Formula & System & Method & Remark & XPS chemical shift of Hf 4f7/2 from the substrate component [eV] \\
\hline
amorphous HfO$_2$ surface at a coverage of 6.7 OH per nm² & surface Hf atom (bonded to 7 O; 2.6 Å below the adsorbate-free surface's top heavy atom) beside intact adsorbed HfCp(NMe2)3, areal coverage of 0.84 per square nanometer & PBEsol ΔSCF on r2SCAN+rVV10 geometries & its lab check passed, but had no case like this; one small patch, and a learned potential made the glass; at best metastable, as a reacted form is lower; a bond of the surface opens; less sure for a transition metal in a compound & 0.48 \\